DFT results

At the r²SCAN+rVV10 level, TiCl4 adsorbed on fluorinated α-Al2O3(1-102), with 8.2 terminal F and 8.2 bridging F per nm² (coverage 0.82 per nm², reacted: split into TiCl3 (on F) and Cl (on Al), 1 Ti-Cl bond opened) (remark: not checked against measurements; the surface is metastable, as it has a lower form; other products may be lower) shows an adsorption energy with surface reaction, referenced to the gas-phase molecule (exothermic negative) of -2.42 eV.
According to rev-vdW-DF2//r²SCAN+rVV10, the reaction SiMe3(NMe2) → SiMe3* + NMe2* (dissociative adsorption) on adsorbate-free (10-10) surface of wurtzite-type ZnO (in-plane supercell area 1.34 nm²) (remark: r2SCAN+rVV10 missed its lab check on barriers; a structure isn't fully relaxed; charge probably enters the slab's conduction band, so it's sensitive to the k-mesh and method) has a ΔE‡_rev of 0.49 eV.
According to r²SCAN+rVV10, monoclinic P21/c HfO<sub>2</sub> with 6.25% cation-site Sr doping and 3.12% of O sites vacant for charge compensation (cell and ions relaxed to zero stress, single Hf<sub>30</sub>Sr<sub>2</sub>O<sub>62</sub> SQS cell) has an average Bader charge of Sr of 1.59 e, an average Bader charge of Hf of 2.71 e and an average Bader charge of O of -1.36 e.
According to r²SCAN ΔSCF, an Al atom (bonded to 5 O at 1.79 to 2.05 Å; 5.5 Å into the amorphous Al2O3 from the electrode's outer plane) in a stack of a-Al<sub>2</sub>O<sub>3</sub> with W(110) top and bottom electrodes (remark: atoms' shifts narrowly missed their lab check; one small model of the interface; the stack has a lower, rebuilt form; the shift's zero is unsure by a few tenths of an eV; the frozen core made Al's shifts 12% off in test molecules) has an Al 2p core-level shift with respect to the mean binding energy in a-Al<sub>2</sub>O<sub>3</sub> 3–5.5 Å from the metal of 0.55 eV.
At the B3LYP-D4/C-PCM level, the third transition state in the aqueous cleavage of the Si-N bond of Si(OH)3-NH2 (a cluster model of silicon nitride) by acid hydrolysis with H3O⁺ (4 further explicit waters, etchant at 1 mol/L, associative path; at this point: Si-N breaks) shows a Si–N distance to the leaving group of 2.579 angstrom and a magnitude of the imaginary vibrational frequency of 116 1/cm.
At the harmonic transition-state theory on rev-vdW-DF2 level, loss of one H atom from adsorbed N(CH<sub>3</sub>)<sub>2</sub> to the surface, forming CH<sub>3</sub>NCH<sub>2</sub>* and H*, on Si-terminated NiSi<sub>2</sub>(111) (remark: this method missed its lab check on barriers) shows a log10(k<sub>1</sub>/s⁻¹), forward step, T = 200 °C of 3.5, a log10(k<sub>1</sub>/s⁻¹), forward step, T = 300 °C of 5.1, a log10(k<sub>1</sub>/s⁻¹), forward step, T = 400 °C of 6.2 and a log10 of the site-normalized backward rate constant in s⁻¹ at unit coverages, 300 °C of 9.9.
At the RPBE//r²SCAN+rVV10 level, the reaction H2S(g) → SH* + H* (dissociative adsorption) at neighbouring atoms of two dimers in one row (bare Si and bare Si) on clean silicon (001) surface with a 2×1 reconstruction (in-plane supercell area 2.36 nm²) (remark: not checked against measurements) shows an E<sub>ads</sub> of the unreacted molecule (negative = bound) of -0.10 eV and a product energy referenced to the separated reactants of -1.72 eV.
According to ωB97M-V//ωB97X-D3(BJ), gaseous Mg(OEt)⁺ (cation of: ethoxomagnesium) has a GS spin multiplicity of 1.
According to CCSD(T)//ωB97X-D3(BJ), the polar dissociation of an isolated Ti(NH<sub>2</sub>)<sub>2</sub> molecule to Ti(NH<sub>2</sub>)⁺ and NH<sub>2</sub>⁻ by electron impact (remark: not checked against measurements) has a 0 K thermochemical limit for the reaction of 9.77 eV.
At the LAK on r²SCAN geometries level, In-doped SiGe (F-43m, 3.7×10²⁰ cm⁻³, 1.56% of Ge sites substituted) (ordered alloy, neutral dopants in a periodic supercell, undoped r2SCAN lattice parameters, without SOC) (remark: not checked against measurements) shows a number of valence-band holes per acceptor of 1.
According to r²SCAN+rVV10, initially bare Al(110), after adsorbing 6.7 O per nm² (0.90 nm² cell) (remark: a rebuilt layer, which a real surface needn't reach; from a provisional projection) has an ICOHP_avg before modification (unbroken backbonds to Al neighbors, lifted surface Al coordinated to 4 added O) of -2.28 eV and an average ICOHP per intact back bond to Al on the modified surface (raised surface Al coordinated by 4 added O) of -0.81 eV.
According to HSE06, Cr<sub>Hf</sub> in monoclinic HfO<sub>2</sub> (P2<sub>1</sub>/c) (q = -2, S = 2, approximate C1 symmetry) has a combined contribution of all chromium atoms to the net spin magnetisation of 3.71 electrons, a combined contribution of all hafnium atoms to the net spin magnetisation of 0.04 electrons and a combined contribution of all oxygen atoms to the net spin magnetisation of 0.24 electrons.
At the r²SCAN+rVV10 level, one Ar atom in densified SiO<sub>2</sub> glass (at one cell's limiting aperture, a ring window of 10 Si and 10 O atoms, centered 1.99 Å from the closest atom of the undeformed glass, nearest contact Ar–O 2.53 Å) (remark: the glass is a bond-switching model) shows a length of the activated jump of 5.4 angstrom, a largest net atomic displacement in the glass network on barrier crossing of 0.3 angstrom, a hopping barrier for that one jump from its shallower minimum, using coarser settings of 1.44 eV and a barrier height of that single hop above the lower of its two minima, at coarser numerical settings of 2.29 eV.
According to ωB97M-V/SMD//B3LYP-D4 with 12 explicit outer waters and a learned potential's vibrations, the aqueous conversion of [In(HCO3)(OH)(H2O)4]⁺ (octahedral, singlet, ligand bound by 1 O, protonated at O) to [In(HCO3)(OH)(H2O)5]⁺ (capped trigonal prismatic, singlet, ligand bound by 1 O, protonated at O) (balanced by liquid water; ligand, in any protonation state: carbonate) (remark: not checked against measurements; unsure by about 10 kJ/mol) has a standard-state Gibbs free energy change (25 °C) of 23.0 kJ/mol.
At the PBEsol level, the 4-formula-unit perovskite SrTiO<sub>3</sub> cell containing 2 Ga in place of Ti and 1 vacant O site (lowest arrangement found, stress-free, space group Amm2, pseudocubic axes a ≤ b ≤ c) (remark: not checked against measurements; omits the quantum motion that keeps real SrTiO3 non-polar; includes local shifts around the defects) shows a site-averaged Ti polar displacement δ<sub>a</sub> of 0.000 angstrom, an average Ti polar off-centering along b of 0.000 angstrom and a c component of the average Ti polar displacement of 0.069 angstrom.
According to r2SCAN, interstitial hydrogen in amorphous InGaZnO<sub>4</sub> quenched at 270 K/ps (+1 charge state, hydroxyl O coordinated to Ga (1.88 Å), In (2.24 Å) and Zn (2.25 Å), H 1.74 Å from its second-nearest O) (remark: a learned potential made the glass; this method's wavenumbers just missed their lab check) has an O-H stretching frequency in the harmonic approximation of 3052 1/cm, an O–H distance of 1.001 angstrom and a q<sub>Bader</sub>(H) of 0.63 e.
According to r2SCAN, Co<sub>i</sub> migration in Ta<sub>2</sub>N (P-31m) has a Bader charge on Co at the saddle point of -0.99 e, a transition-state cobalt magnetic moment of 0.79 μ_B, a saddle-point relaxation volume of 12.6 Å3 and a shortest Co–Ta separation in the transition-state geometry of 2.09 angstrom.
According to HSE06, a vacancy of Ga next to interstitial H in CuAu-I ordered InGaAs2 (P-4m2) (an ordered alloy, in its lowest form at each charge) (remark: not checked against measurements) has a formation enthalpy change ΔH<sub>f</sub> of the defect (q = -2, E<sub>F</sub> = E<sub>VBM</sub>) at -1.5% hydrostatic volumetric strain of -47 meV, a formation enthalpy change ΔH<sub>f</sub> of the defect (q = -2, E<sub>F</sub> = E<sub>VBM</sub>) at +1.5% hydrostatic volumetric strain of 30 meV, a ΔE<sub>form</sub> (-2% biaxial strain, (001) plane, q = -2, E<sub>F</sub> at VBM) of -177 meV, a ΔE<sub>form</sub> (+2% biaxial strain, (001) plane, q = -2, E<sub>F</sub> at VBM) of 4 meV, a ΔE<sub>form</sub> (-1% strain, uniaxial stress ∥ [100] of tetragonal cell, q = -2, E<sub>F</sub> at VBM, most stable orientation) of -114 meV and a ΔE<sub>form</sub> (+1% strain, uniaxial stress ∥ [100] of tetragonal cell, q = -2, E<sub>F</sub> at VBM, most stable orientation) of -47 meV.
At the r²SCAN+rVV10 level, HfO<sub>2</sub> (polar orthorhombic Pca2₁) doped with Ca on 3.12% of the cation sublattice and charge-balanced by vacancies on 1.56% of O sites (biaxially strained (+2%) (001) film, single Hf<sub>31</sub>CaO<sub>63</sub> SQS, coherent polarization reversal by exchange of the polar and nonpolar spacer layers) shows a volume per cation at the transition state of 34.39 Å3 and a theoretical E<sub>g</sub> (at the transition state) of 4.20 eV.
According to PBE0-D3(BJ), the gas-phase reaction BiH2(SiMe3) → BiH2 + SiMe3 (remark: not checked against measurements) has a bond dissociation enthalpy at 298 K of 225.9 kJ/mol and a reaction entropy ΔS<sub>r</sub> (298 K, 1 bar) of 155 J/(mol K).
According to HSE06, an O vacancy holding one H (charge 0; as H on metal; the missing O was bonded to 1 Ga and 3 Zn; nearest metals Zn at 1.7 Å, Ga at 1.8 Å, Zn at 2.0 Å, In at 3.2 Å and Ga at 3.5 Å) in amorphous In-Ga-Zn oxide (In:Ga:Zn = 3:2:1) (remark: not checked against measurements; a learned potential made the glass) has a ΔE vs. the mean of the q+1 and q−1 charge states (state q never stable if ΔE > 0) of 1.57 eV.
At the r2SCAN level, Cu on Al's site in Al3Nb (I4/mmm) (the 2b Al site, D022 structure) (remark: not checked against measurements) shows a defect formation energy relative to the lowest-energy Cu site at the Al-rich limit where a native defect becomes spontaneous of 1.48 eV, a defect formation energy relative to the lowest-energy Cu site at the Nb-rich limit where a native defect becomes spontaneous of 0.23 eV and a defect formation energy relative to the lowest-energy Cu site, with chemical potentials halfway between their extremes of 0.23 eV.
At the harmonic transition-state theory on optB88-vdW//rev-vdW-DF2 level, the reaction Mo(CH2CHCH2)Cp(CO)* → MoCp(CO)* + CH2CHCH2* on Mo(111) (remark: the same calculation in rev-vdW-DF2 missed its lab check on barriers; further bonds break past the saddle) shows a log10(k<sub>1</sub>/s⁻¹), forward step, T = 200 °C of 10.3, a log10(k<sub>1</sub>/s⁻¹), forward step, T = 300 °C of 10.9, a log10(k<sub>1</sub>/s⁻¹), forward step, T = 400 °C of 11.4 and a log10 of the site-normalized backward rate constant in s⁻¹ at unit coverages, 300 °C of 6.8.
At the LDA level, P42/nmc tetragonal Hf<sub>0.5</sub>Zr<sub>0.5</sub>O<sub>2</sub>, Be on 3.12% of cation sites, compensating O vacancies on 1.56% of O sites (polar-phase (111) in-plane lattice, ε<sub>∥</sub> = -2%, this phase in its lowest-energy epitaxial orientation, single quasirandom Zr<sub>16</sub>Hf<sub>15</sub>BeO<sub>63</sub> supercell) (remark: the same calculation in r2SCAN+rVV10 missed its lab check; the tetragonal cell is distorted, and is tetragonal only on average) shows a mean static relative permittivity at constant strain of 31.2, a static permittivity normal to the film at fixed strain, with its fourfold axis at about 55° to the film's normal of 31.5, a lowest principal static dielectric constant at constant strain of 18.9, an intermediate principal clamped static permittivity ε^S of 35.0 and a highest principal static relative permittivity at constant strain of 39.8.